{"formula": "Ti7LiCs3O16", "sg": "P1, triclinic", "case": "Ti(Li) center", "xc": "r²SCAN with HSE06 band edges", "remark": "further charges may be stable", "(3+/2+) thermodynamic transition level above the valence band edge [eV]": 3.64, "(3+/2+) thermodynamic transition level below the conduction band edge [eV]": 0.92}
{"formula": "alpha-gallium nitride", "case": "nearest-neighbor Mg(Ga)–V(Ga) pair", "xc": "DFT-HSE06", "remark": "Mg_Ga–v_Ga(-4) may not be converged; Mg_Ga–v_Ga can rearrange into a lower defect", "pairing energy (n-type limit, EF = Ec, > 0 is attractive) [eV]": -1.44}
{"formula": "Ga3PtNb2(10-10) surface", "sg": "P63/mmc, hexagonal", "case": "Nb2Ga-terminated, with 2 Ga beneath", "xc": "DFT-r2SCAN", "displacement of surface niobium atoms away from the middle of the slab [Å]": -0.35, "displacement of surface gallium atoms away from the middle of the slab [Å]": 0.19}
{"formula": "MgCdTe2", "sg": "Cm", "case": "(30-1) surface, ending in MgCdTe2 over MgCdTe2, from the bulk band edges", "xc": "DFT-HSE06", "ionisation energy [eV]": 6.07}
{"formula": "Y4Si2O7S3", "sg": "I41/amd, tetragonal", "case": "S(O) center, Wyckoff 8e, x = 0, y = 0.25, z = 0.15", "xc": "r²SCAN with HSE06 band edges", "(0/2-) thermodynamic transition level above the valence band edge [eV]": 3.35, "(0/2-) thermodynamic transition level below the conduction band edge [eV]": 0.18}
{"formula": "YbAuIn", "sg": "P-62m", "case": "dilute Si solute", "xc": "DFT-r2SCAN", "remark": "it replaces Au", "enthalpy of dissolution per solute atom at saturation [eV]": 0.17, "solute relaxation volume [Å³ per solute atom]": -3.3}
{"formula": "Ba3Bi0.5Sb0.5N", "sg": "P63/mmc, hexagonal", "case": "substitutionally disordered alloy", "xc": "r²SCAN+rVV10", "formation energy [eV atom⁻¹]": -1.11}
{"formula": "Ca4CN4", "sg": "Pnma, orthorhombic", "case": "Na(Ca) center, Wyckoff 4c, x = 0.38, y = 0.25, z = 0.88", "xc": "r²SCAN with HSE06 band edges", "full width at half maximum of the emission band at room temperature for electron capture at charge 0 [eV]": 0.43}